N at the Σ5 (310)[001] symmetric tilt grain boundary in fcc Cu, one solute atom per 0.81 nm²
functional: r²SCAN
remark: only its sign was checked against measurements
change in Griffith work of interfacial separation per solute atom (Rice-Wang, negative if embrittling), solute at the energetically preferred site on either fracture surface: -0.51 eV
ΔW_sep (solute at its lowest-energy fracture-surface site): -0.10 J/m2

Ti at the Σ7 (321)[-111] symmetric tilt grain boundary in bcc Mo, one solute atom per 0.93 nm²
functional: PBEsol
remark: only its sign in r2SCAN was checked against measurements
change in Griffith work of interfacial separation per solute atom (Rice-Wang, negative if embrittling), solute at the energetically preferred site on either fracture surface: -0.09 eV